Simulation summary

formula, space group, case, method, remark, net spin moment of the cell [μB], largest spin moment on one atom [μB]
Ge3N4, I-43d, "Ga substituting for Ge, 1 in 12", r2SCAN, -, 1, 0.074
t-ZrO2, -, "Ta dopant on a Zr site, site fraction 1/8", r2SCAN, -, 1, 0.700
WMoS3Se, P3m1, "Fe dopant on a Mo site, site fraction 1/4", rVV10, -, 2.006, 1.714
ordered Ge0.25Si0.75O2, P2/m, "neutral vacant Ge site, 72-site supercell", PBEsol, "doubtful: the moment doesn't fit the electron count, so bands are partly filled on this k-mesh", 2.329, 0.191
scheelite-type HfGeO4, -, "neutral vacant Hf site, 24-site supercell", PBEsol, doubtful, 0.295, 0.071
InGa2P3, I-4m2, "Pb dopant on an In site, site fraction 1/5", r2SCAN, -, 1, 0.101
SiGe, R3m, "Mn substituting for Si (next to 1 Ge and 3 Si), under +2.4% of biaxial strain in the (0001) plane ({111} on the underlying cubic axes), 12.5% Mn", PBEsol, -, 2.937, 2.938
Ga4AlAs5, R3m, "Cd substituting for Ga (site 4 of 4), 1 in 16", LDA, doubtful, 0.465, 0.096